Si8CGe7 in P1, neutral Si vacancy (site 3 of 4), 32-atom cell, from the pure elements by r²SCAN → defect formation energy 2.88 eV
(001)-oriented C49 titanium disilicide surface in Cmcm, 7.1 Å film by GGA-PBEsol → electronic density of states near the Fermi level (within about 0.2 eV) 0.456 states/eV per atom